Calculated properties

With PBEsol, we obtain for an α-In2Se3-type monolayer of Ga2S2Se (S-Ga-Se-Ga-S from the bottom) (uniform polarization reversal at fixed lattice) (remark: not checked against measurements) a switching barrier of 67.91 meV per 5-atom cell.